r2SCAN predicts that AlTi in P4/mmm (L10 phase, relaxed shear along [11̄0] on the (111) plane) (remark: run without spin, though a magnetic state lies lower at the highest stress) has a shortest Ti-Al distance (among the unstrained crystal's neighbours, at the highest stress) of 2.74 Å, a longest Ti-Al distance (among the unstrained crystal's neighbours, at the highest stress) of 3.13 Å, a shortest Ti-Ti distance (among the unstrained crystal's neighbours, at the highest stress) of 2.75 Å, a longest Ti-Ti distance (among the unstrained crystal's neighbours, at the highest stress) of 2.81 Å, a shortest Al-Al distance (among the unstrained crystal's neighbours, at the highest stress) of 2.75 Å and a longest Al-Al distance (among the unstrained crystal's neighbours, at the highest stress) of 2.81 Å.